Simulation summary

Formula & Functional & Remark & Schottky barrier height for electrons [eV] & Schottky barrier height for holes [eV] \\
\hline
ScAl$_3$/AlGaN$_2$(000$\bar{1}$) metal-semiconductor junction & r2SCAN with HSE06 band edges & this method failed its lab check & 2.00 & 2.18 \\